Crystal  Space group  Case  Theory  Remark  Calculated band-gap energy [eV]
NaAlSe2  I-42d, #122  -  r2SCAN  -  3.36
Y2Al2C3  R-3m, #166  -  HSE06  -  0.00
Ca11Pt2Ge17O48  P1, #1  -  HSE06  -  3.68
Co2GaSb  C2/m, #12  -  r2SCAN  -  0.00
SnSb3S3Br5  P1  -  r²SCAN+rVV10  -  1.64
RbKSn2O3  R-3m, #166  -  HSE06  -  1.59
CuInTiS3  Cmcm, #63  -  HSE06  -  0.37
NdB3N4  P-62c, #190  -  TASK  4f levels left out  2.59
Zr7Nb2N9  Fm-3m, #225  NM calculation  r2SCAN  -  0.00
orthorhombic ZnSiN2  -  -  HSE06  -  4.85
Sr6ZrO8  Fm-3m  -  r2SCAN  -  4.33
Rb3Ba10Cu2Nb15O50  Pm, #6  -  HSE06  -  1.50